DFT results

isolated system of one neutral carbon atom and one neutral mercury atom, lowest electronic state found, spin-unrestricted / scalar-relativistic r2SCAN / expectation value of the S² operator with the atoms 1.1 Å apart: 2.01 / expectation value of the S² operator with the atoms 1.2 Å apart: 2.01 / expectation value of the S² operator with the atoms 1.3 Å apart: 2.01 / expectation value of the S² operator with the atoms 1.4 Å apart: 2.01 / expectation value of the S² operator with the atoms 1.5 Å apart: 2.01 / expectation value of the S² operator with the atoms 1.6 Å apart: 2.01
tantalum arsenide TaAs (I41md), free-standing 1.01 nm diameter [100] nanowire, 16 atoms per repeat, as Ta8As8 / PBEsol on rescaled r2SCAN geometries (remark: this method missed its lab check on elements' work functions; partly reconstructed from the ideal cut) / electron work function: 4.32 eV
bare W(110) surface, reaction C2H5S* → C2H4 + SH* at a full inhibitor layer of diethyl sulfide (bound by Et2S → C2H5S* + C2H5*; 2.7 per nm²), 1.48 nm² cell / optB88-vdW//r2SCAN+rVV10 (remark: r2SCAN+rVV10 missed its lab check on layers' densities and losses; a higher saddle may lie on the way) / ΔE‡: 1.41 eV
PF3 on CoSi(100) with mixed Co/Si termination, 1.17 nm² cell / r2SCAN+rVV10//rev-vdW-DF2 (remark: not checked against measurements; the slab's lower magnetic state isn't used) / coverage-averaged adsorption energy at 0.9/nm², per adsorbate, negative when stable: -2.22 eV / coverage-averaged adsorption energy at 1.7/nm², per adsorbate, negative when stable: -2.23 eV / coverage-averaged adsorption energy at 2.6/nm², per adsorbate, negative when stable: -2.26 eV / coverage-averaged adsorption energy at 3.4/nm², per adsorbate, negative when stable: -2.26 eV / coverage-averaged adsorption energy at 4.3/nm², per adsorbate, negative when stable: -2.26 eV / coverage-averaged adsorption energy at 5.1/nm², per adsorbate, negative when stable: -2.26 eV
gaseous MgMe(NH2), name: amido(methyl)magnesium / binary-encounter-Bethe (BEB) theory on Hartree-Fock orbitals with an ωB97M-V threshold (remark: not checked against measurements) / maximum total electron-impact ionization cross section: 8.94 Å² / peak position of the electron-impact ionization cross section: 66 eV
TiN(001)/m-ZrO2(010)/TiN(001) stack with 5.5 excess O nm⁻² and an interstitial H, 3.3 Å inside the electrode from interface 1, 9.2×10¹³ per cm² / LAK (remark: one site in one model; only metastable here) / QTAIM atomic charge of H: -0.44 e
otherwise hydrogen-terminated Si(110) surface, reaction Ge2H6(g) → GeH3* + GeH3* (dissociative adsorption; GeH3 goes to the Si atom and GeH3 to the Ge atom) at two bonded surface atoms (bare Si and bare Ge), 1.25 nm² cell / transition-state theory on HSE06-D3(BJ)//r2SCAN+rVV10 (remark: r2SCAN+rVV10 missed its lab check on barriers) / log10(rate/s⁻¹) per free site from the gas at 1 Torr, 400 °C: 2.1 / log10(rate/s⁻¹) per free site from the gas at 1 Torr, 600 °C: 2.0 / log10(rate/s⁻¹) per free site from the gas at 1 Torr, 800 °C: 2.0 / log10(rate/s⁻¹) per free site from the gas at 1 Torr, 1000 °C: 2.0 / base-10 logarithm of the rate constant (s⁻¹) at 400 °C, with the adsorbed state as the initial state: 8.7 / base-10 logarithm of the rate constant (s⁻¹) at 600 °C, with the adsorbed state as the initial state: 9.6
CuAl2 (I4/mcm), Ti on Al's site, θ phase structure, 96-site supercell / DFT (r2SCAN) (remark: not checked against measurements) / site preference energy (by which it's more stable than Ti on Cu's site, in the Al-rich limit): 1.25 eV
amorphous Si3N4, surface groups: 4.3 NH2/nm² + 4.3 NH/nm², reaction N-H* + Hf(MeCp)2Me(OMe) → N-Hf(MeCp)2Me* + MeOH (Hf(MeCp)2Me(OMe) = methoxo(methyl)bis(methylcyclopentadienyl)hafnium), 1.16 nm² cell / r2SCAN+rVV10 (remark: one patch of a glass that a learned potential made; the slab has a lower form) / Bader charge on the reacting H atom in the transition state: 0.59 e / Bader charge on the reacting Hf atom in the transition state: 2.26 e / Bader charge on the reacting O atom in the transition state: -1.24 e
restructured surface of fluorine-containing amorphous HfO2 following exchange of 5.0 oxygen atoms per nm² for 2 F apiece, reaction O(surface) + 2 HF(g) → 2 F(surface) + H2O(g), 1.20 nm² cell / HSE06//r2SCAN+rVV10 (remark: not checked against measurements; a rebuilt layer, which a real surface needn't reach; one patch of a glass that a learned potential made) / ΔEr averaged over coverage from 0 to this value: -1.30 eV / average reaction energy from 3.3 per nm² to this coverage: -1.10 eV
gaseous AlH2(iPr), name: dihydrido(isopropyl)aluminium / binary-encounter-Bethe (BEB) theory on Hartree-Fock orbitals with an ωB97M-V threshold (remark: not checked against measurements) / total electron-impact ionization cross section at 10 eV: 0.106 Å² / total electron-impact ionization cross section at 12 eV: 0.533 Å² / total electron-impact ionization cross section at 15 eV: 1.82 Å² / total electron-impact ionization cross section at 20 eV: 4.83 Å² / total electron-impact ionization cross section at 30 eV: 8.89 Å² / total electron-impact ionization cross section at 50 eV: 11.9 Å²
C adatom on Mo(111) / optB88-vdW//rev-vdW-DF2 (remark: the same calculation in rev-vdW-DF2 missed its lab check) / ΔEf [CH4(g)/H2(g) reference]: 1.20 eV